Compound, Case, Method, Remark, Shortest distance from the molecule's O to the surface's Al [Å], Height of the precursor's Mo above the undisturbed layer's top heavy atom [Å], Net Bader charge of the adsorbed molecule [e]
amorphous Al2O3 with 7.2 OH per nm², "MoO2Cl2 adsorbed on a full inhibitor layer of hexafluoroacetylacetone (enol) (bound by Hhfac + OH* → C5HO2F6* + H2O; 2.7 per nm²), less one molecule per cell,, 1.11 nm² cell", r²SCAN+rVV10, one patch of a glass that a learned potential made; the slab has a lower form, 2.09, -2.2, 0.02